Crystal  Functional  d(N–N) at the saddle point for the bond being cleaved [Å]  Imaginary frequency of the transition state (magnitude, rigid slab) [1/cm]  net adsorbate charge at the transition state from Bader analysis [e]  ZPE(TS) − ZPE(reactant state) [eV]
the reaction CH3N(CH)NH2* → CH3NCH* + NH2* on W(110)  rev-vdW-DF2  1.81  471  -0.89  -0.07